Simulation summary

With r²SCAN+rVV10, we obtain for Sr2SnTe3 (Immm) a Te 5p-band center vs. VBM (occupied states) of -1.76 eV. Calculations on La$_{2}$MgPt$_{3}$P$_{4}$ (P$\bar{4}$m2) with DFT-r2SCAN yield a DOS at the Fermi level (SOC included) of 0.27 per eV per atom and an atomisation energy per atom including spin-orbit effects of 4.97 eV atom⁻¹. Calculations on the 119Sn Mössbauer spectrum of MnZrSnO$_{6}$ (P4$_{2}$nm) with DFT-r2SCAN yield a tin isomer shift referenced to SnO$_{2}$ or CaSnO$_{3}$ of 0.10 mm/s, a Sn quadrupole splitting of 0.41 mm/s, a V$_{zz}$ at the Sn nucleus of -4.46 ×10²¹ V/m² and a η of the EFG at Sn of 0.86. With DFT-r2SCAN, we obtain for Sr$_{4}$PtN (C2/c) a Pt 5d electron count per atom (filled states) of 9.6, a centroid of the occupied Pt 5d PDOS (E$_{F}$ = 0) of -2.75 eV, a N 2p electron count per atom (filled states) of 4.8 and a centroid of the occupied N 2p PDOS (E$_{F}$ = 0) of -2.00 eV. With DFT-r2SCAN, we obtain for MgNiAu6 (P4/mmm) a CIELAB lightness L* of 84, a CIELAB red-green coordinate a* of 4, a CIELAB yellow-blue coordinate b* of 9 and a metric chroma C*$_{ab}$ of 10. With DFT-r2SCAN, we obtain for Gd$_{4}$Si$_{3}$S$_{12}$ (P2$_{1}$/c) a Weiss constant θ of 0.17 K. Calculations on Na$_{2}$PaMoO$_{6}$ (C2/m) with DFT-r2SCAN yield a Mo–O nearest-neighbor distance of 1.89 angstrom, a Pa–O nearest-neighbor distance of 2.13 angstrom and a Na–O nearest-neighbor distance of 2.39 angstrom. With r²SCAN+U, we obtain for ScV(PO4)2 (C2/m) a magnetic moment of 0.00 μB/atom. With DFT-r2SCAN, we obtain for YMg$_{5}$Pt (Cmcm) a DOS at the Fermi level (SOC included) of 0.41 per eV per atom and an atomisation energy per atom including spin-orbit effects of 2.97 eV atom⁻¹. Calculations on Li$_{3}$La$_{2}$PuSe$_{6}$ (C2/m) with r²SCAN+rVV10 yield an electron DOS effective mass of 12 mₑ, an effective density of states in the conduction band at 300 K of 1e+21 cm^-3, a ΔE to next CB (same spin) of 0.00 eV, an absolute energy difference between the majority- and minority-spin conduction band edges of 0.48 eV, a hole effective mass of 41 mₑ and a hole DOS effective mass of 9.1 mₑ. With DFT-r2SCAN, we obtain for Li5Zr3S8 (R-3m) a CIELAB lightness L* of 54, a CIELAB red-green coordinate a* of 2, a CIELAB yellow-blue coordinate b* of -10 and a metric chroma C*$_{ab}$ of 11. Calculations on RbBe$_{2}$PuCl$_{8}$ (R$\bar{3}$) with r²SCAN+U yield a magnetic moment on the plutonium atom of 4.74 μ_B. Calculations on Fe$_{3}$Ni$_{3}$Si$_{2}$ (Pmmm) with DFT-r2SCAN yield a V$_{zz}$ at the Si nucleus of 0.83 ×10²¹ V/m² and a η of the EFG at Si of 0.64. With r²SCAN+rVV10, we obtain for AcSbOS$_{2}$ (P4/nmm) an average Ac Bader charge of 2.19 e, an average Sb Bader charge of 1.24 e, an average O Bader charge of -1.42 e and an average S Bader charge of -1.01 e. With r²SCAN+U, we obtain for brannerite-type MnV2O6 (C2/m) an electron effective mass of 2.20 mₑ. With r²SCAN+rVV10, we obtain for Cs$_{2}$AgCu$_{2}$Br$_{6}$ (C2/m) a computed bandgap of 0.00 eV. Calculations on SrLa$_{8}$Ir$_{4}$ (C2/m) with DFT-r2SCAN yield an elastic stiffness constant C$_{11}$ of 51.4 GPa, an elastic stiffness constant C$_{12}$ of 27.4 GPa, an elastic stiffness constant C$_{13}$ of 19.5 GPa, an elastic stiffness constant C$_{22}$ of 72.3 GPa, an elastic stiffness constant C$_{23}$ of 29.8 GPa and an elastic stiffness constant C$_{33}$ of 46.3 GPa. Calculations on SbH$_{3}$F$_{8}$ (P2$_{1}$) with r²SCAN+rVV10 yield a F 2p electron count per atom (filled states) of 5.6 and a F 2p-band center vs. VBM (occupied states) of -1.95 eV. With DFT-r2SCAN, we obtain for Ti$_{3}$Mo$_{3}$Sb$_{2}$ (R32) an E$_{f}$ of -0.36 eV atom⁻¹. Calculations on Rb$_{5}$SbO$_{4}$Br$_{2}$ (Amm2) with r²SCAN+rVV10 yield a VB1–VB2 splitting of 0.34 eV. Calculations on KCu$_{3}$F$_{8}$ (C2/m) with DFT-r2SCAN yield a magnetic moment of 0.00 μB/atom. Calculations on SrPd$_{2}$AsP (I4/mmm) with DFT-r2SCAN yield a DOS at E$_{F}$ of 0.36 per eV per atom. Calculations on Sr$_{4}$BiPt$_{4}$O$_{11}$ (P$\bar{1}$) with DFT-HSE06 yield a computed bandgap of 0.78 eV. Calculations on TlCdVBr$_{6}$ (C2) with r²SCAN+U+rVV10 yield a CB effective mass m$_{e}$* at 20° from the a* direction of 4.0 mₑ, a m$_{e}$* at 20° from c of 11 mₑ and an electron effective mass m$_{e}$* along the b direction of 14 mₑ.